We ran PBEsol ΔSCF on r²SCAN+rVV10 geometries on an N atom (in C8H25N4Sn; bonded to 2 C and Sn, and to Hf of the surface) of reacted Sn(NMe2)4 (turned into C8H25N4Sn (with H from the slab, on Hf and N)) on aminated m-HfO2(001) surface with bridging NH2 and bridging OH coverages of 3.8 and 3.8 nm⁻², respectively (0.95 nm⁻² coverage) (remark: not checked against measurements; the surface is metastable, as it has a lower form; other products may be lower) and found that its N 1s binding energy shift with respect to N bound to 2 C and one Sn in gas-phase TDMASn is -1.02 eV.